First-principles data

Calculations on InGa4P4Sb (space group Imm2) with SCAN+rVV10 (remark: doubtful: it includes the strain energy of another functional's geometry) yield a formation energy of -0.31 eV per atom.
With hybrid DFT (HSE06), we obtain for the Au5Zn2Ga2(001) surface (space group C2/m) (10.5 Å slab) a calculated band gap of 0.00 eV.
With DFT (PBEsol), we obtain for the Nb3V3Pt2(10-10) surface (space group R32) (8.1 Å slab) a D(E) averaged from about 0.2 eV below to about 0.2 eV above E_F of 1.334 states/eV per atom.
With DFT (r2SCAN), we obtain for the CaMg2Cu2(010) surface (space group C2/m) (8.1 Å slab) a D(E) averaged from about 0.2 eV below to about 0.2 eV above E_F of 0.504 states/eV per atom.
Calculations on Ta4SeS11 (space group Pm) with r2SCAN+D3(BJ) (remark: doubtful: the gap is so narrow that the bands may be crossed or inverted) yield a calculated band gap of 0.13 eV.
Calculations on a neutral yttrium monovacancy (VY) in a sheet of YFBr2 (supercell size: 36 atoms) with DFT (r2SCAN) yield a total magnetization of the cell of 1 μ_B and a largest local spin magnetic moment μ_spin of 0.197 μ_B.
With DFT (r2SCAN), we obtain for In2Al5As7 (space group R3m) an a of 4.098 Å and a length of lattice vector c of 70.43 Å.
With DD-r2SCANH, we obtain for manganese substituting for nickel (MnNi) in Ba3NiO4 (space group R-3c) (site fraction 1/4) a calculated maximum gap around the Fermi energy of 3.190 eV, a calculated energy separation between the highest filled and lowest empty states of 3.190 eV, a total magnetization of the cell of 11 μ_B and a largest local spin magnetic moment μ_spin of 3.942 μ_B.
Calculations on the ZrNbN(100) surface (space group P4/nmm) (8.2 Å slab) with hybrid DFT (HSE06) yield a work function φ of 3.11 eV.
With hybrid DFT (HSE06), we obtain for Zr2VCo3 (space group R-3m) a bulk modulus of 188 GPa.
Calculations on a neutral Ni vacancy in Ti2NiAl (space group I4/mmm) (32-atom cell) with DFT (PBEsol) (remark: doubtful: it relaxed to a cell whose proportions differ from the given one's by over 8%) yield a D(E) averaged from about 0.4 eV below to about 0.4 eV above E_F of 1.081 states/eV per atom.
With DFT-LDA, we obtain for TiTa2Ge6 (space group C222) a D(E) averaged from about 0.4 eV below to about 0.4 eV above E_F of 0.311 states/eV per atom.
Calculations on the Ca2Au2Al(100) surface (space group C2/c) (4.9 Å slab) with DFT (PBEsol) yield a work function φ of 2.91 eV.
Calculations on the Pd2AuCu3(110) surface (space group P4/mmm) (8.6 Å slab) with hybrid DFT (HSE06) yield a calculated band gap of 0.00 eV.
Calculations on a neutral Te-on-Sn antisite in Tl2MnSnTe4 (space group I-42m) (32-atom cell, from the pure elements) with hybrid DFT (HSE06) (remark: not the ground state; doubtful: it includes the strain energy of another functional's geometry) yield a formation energy E_f of 1.87 eV.
With DFT (r2SCAN), we obtain for iron substituting for chromium (FeCr) in Ta3Nb2CrC6 (space group P3m1) (site fraction 1/4) a D(E) averaged from about 0.4 eV below to about 0.4 eV above E_F of 0.320 states/eV per atom, a spin polarization near the Fermi level of -5.11 %, a total magnetization of the cell of 9.416 μ_B and a largest local spin magnetic moment μ_spin of 2.777 μ_B.